Computed values

formula	symmetry	system	functional	remark	conduction-band effective mass [m₀]
LuSiO	R-3m, rhombohedral	-	HSE06 hybrid DFT	doubtful	0.84
RbPbRhF6	F-43m, cubic	pressurized to 6 GPa	HSE06 hybrid DFT	-	0.74
C2H6Hg	P2_1/c, monoclinic	pressurized to 0.5 GPa	rev-vdW-DF2	-	0.84
Sr3In2O6	I4/mmm, tetragonal	+0.75% (001) biaxial strain	HLE16	-	0.39
C6H5FN2	P-1	-	DFT-LDA	doubtful	5.10
ordered GaSe0.75S0.25	P6_3mc, hexagonal	-1.2% uniaxial strain parallel to [1-100]	r2SCAN+D3(BJ)	-	0.42
ScGa3Al3N7	Cm	-4.5% uniaxial strain along [010]	DFT (PBEsol)	-	0.29
Ca2PdH4	I4/mmm, tetragonal	-	SOGGA11	-	0.19
Ga2AlP3	Cm, monoclinic	pressurized to 1 GPa	WC	doubtful	0.28
HfZrSiO6	P3m1, trigonal	-	r2SCAN meta-GGA	-	1.56
RbPbCl3	R-3c	on the lattice of RbPbBr3	HSE06 hybrid DFT	-	0.50
YGeTaO6	P-31m, trigonal	-	DFT (PBEsol)	-	1.83